First-principles data

crystal, symmetry, case, theory, result
ordered Pb2CdO2Br0.5Cl1.5, P1, -, r²SCAN+rVV10, longest O–neighbour distance in the first coordination sphere 2.346 Å
gamma-TeO2, P212121, -2% uniaxial strain along [001], HSE06, longest O–neighbour distance in the first coordination sphere 2.063 Å; mean lateral strain ε_lat 0.515 %
C6N6O3, P21, +0.75% biaxial strain in the (001) plane, r²SCAN+D3(BJ), longest O–neighbour distance in the first coordination sphere 1.383 Å
C14H8O2, P21/c, at 1 GPa, HSE06+D3, longest O–neighbour distance in the first coordination sphere 1.224 Å; volume change -6.615 %
ordered Ba0.5Sr0.5ZrO3, Imm2, under uniaxial strain of -1% in the [100] direction, r²SCAN, longest O–neighbour distance in the first coordination sphere 2.115 Å; mean lateral strain ε_lat 0.245 %
C24H12Cl4N4O2S8, P-1, pressurized to 0.5 GPa, r²SCAN+D3(BJ), longest O–neighbour distance in the first coordination sphere 1.254 Å; volume change -3.127 %
triclinic CaGe2O5, -, -, HSE06, longest O–neighbour distance in the first coordination sphere 1.952 Å
HfO2, Pca21, -0.75% uniaxial strain along [001], HSE06, longest O–neighbour distance in the first coordination sphere 2.246 Å; mean lateral strain ε_lat 0.164 %
ZnNbVO6, Cm, under uniaxial strain of +1% in the [100] direction, HSE06, longest O–neighbour distance in the first coordination sphere 2.073 Å; mean lateral strain ε_lat -0.295 %
In2O3, Cmc2_1, +3% isotropic strain within the (001) plane, HSE06, longest O–neighbour distance in the first coordination sphere 2.114 Å; strain perpendicular to the (001) plane -2.494 %
NaAs3O4I2, Amm2, pressurized to 2 GPa, HSE06, longest O–neighbour distance in the first coordination sphere 2.062 Å; volume change -5.240 %
V2AgO6, P-1, pressurized to 2 GPa, PBEsol, longest O–neighbour distance in the first coordination sphere 2.036 Å; volume change -15.74 %
Ca2MnBiO6, C2/m, under uniaxial strain of -1.6% in the [010] direction, r²SCAN, longest O–neighbour distance in the first coordination sphere 1.950 Å; mean lateral strain ε_lat 0.409 %
La3NbO7, Pnma, -1.2% biaxial strain in the (100) plane, r²SCAN, longest O–neighbour distance in the first coordination sphere 2.447 Å; strain perpendicular to the (100) plane 0.966 %
SnO, Pca2_1, -, r²SCAN+rVV10, longest O–neighbour distance in the first coordination sphere 2.123 Å
Pb2ZrSnO6, Pm, +0.75% isotropic strain within the (001) plane, r²SCAN, longest O–neighbour distance in the first coordination sphere 2.202 Å; strain perpendicular to the (001) plane -0.588 %
Sr3GeO, Pnma, +1.5% isotropic strain within the (001) plane, r²SCAN, longest O–neighbour distance in the first coordination sphere 2.606 Å; strain perpendicular to the (001) plane -0.919 %
BiNbO4, P-1, -, r²SCAN, longest O–neighbour distance in the first coordination sphere 2.368 Å
tialite (Al2TiO5), -, -, r²SCAN, longest O–neighbour distance in the first coordination sphere 2.140 Å
C5BCl2MnO5, Fdd2, pressurized to 3 GPa, HSE06+D3, longest O–neighbour distance in the first coordination sphere 1.141 Å; volume change -17.02 %
SrWO4, P2/c, under uniaxial strain of -1.5% in the [001] direction, PBEsol, longest O–neighbour distance in the first coordination sphere 1.930 Å; mean lateral strain ε_lat 0.743 %
ordered CuIn0.5Al0.5O2, P2/m, -0.5% isotropic strain within the (100) plane, r²SCAN, longest O–neighbour distance in the first coordination sphere 2.187 Å; strain perpendicular to the (100) plane 0.520 %
TiCr2NbO8, C222, pressurized to 4.5 GPa, r²SCAN, longest O–neighbour distance in the first coordination sphere 1.999 Å; volume change -2.261 %
BaGa4O7, Pmn2_1, -1% isotropic strain within the (001) plane, HSE06, longest O–neighbour distance in the first coordination sphere 1.890 Å